Crystal, Case, Functional, Remark, Result
gaseous MoCp(CO)2(NO), name: dicarbonyl(cyclopentadienyl)(nitrosyl)molybdenum, ωB97X-D3(BJ), -, charge on the Mo atom from Hirshfeld population analysis (HPA) 0.36 e; Hirshfeld (stockholder) charge of coordinated cyclopentadienyl -0.02 e; Hirshfeld charge per carbonyl ligand -0.07 e; Hirshfeld charge on the nitrosyl ligand -0.19 e
gaseous MoS2⁻, "quartet, anion of: molybdenum disulfide", ωB97X-D3(BJ), -, charge on the Mo atom from Hirshfeld population analysis (HPA) 0.14 e; Hirshfeld net atomic charge on each sulfur -0.57 e; net Hirshfeld spin population at the Mo site 3.01; Hirshfeld spin density on each sulfur atom 0.00
gaseous MoCl3Br2, name: dibromotrichloromolybdenum, ωB97X-D3(BJ), -, charge on the Mo atom from Hirshfeld population analysis (HPA) 0.60 e; least positive chlorine partial atomic charge (Hirshfeld) -0.18 e; highest q_Hirshfeld among the Cl atoms -0.04 e; Hirshfeld net atomic charge on each bromine -0.10 e; net Hirshfeld spin population at the Mo site 0.82; lowest Hirshfeld spin population (Nα − Nβ) on one Cl atom -0.01
gaseous Mo(CO)(NO), name: carbonyl(nitrosyl)molybdenum, ωB97X-D3(BJ), a ground state's spin is unsure, charge on the Mo atom from Hirshfeld population analysis (HPA) 0.45 e; Hirshfeld charge of the carbonyl ligand -0.19 e; Hirshfeld charge on the nitrosyl ligand -0.26 e; net Hirshfeld spin population at the Mo site 1.27; Hirshfeld spin population on the carbonyl ligand -0.01; Hirshfeld spin population on the nitrosyl ligand -0.27
gaseous MoBr2, name: molybdenum dibromide, ωB97X-D3(BJ), -, charge on the Mo atom from Hirshfeld population analysis (HPA) 0.45 e; Hirshfeld net atomic charge on each bromine -0.23 e; net Hirshfeld spin population at the Mo site 3.75; Hirshfeld spin density on each bromine atom 0.12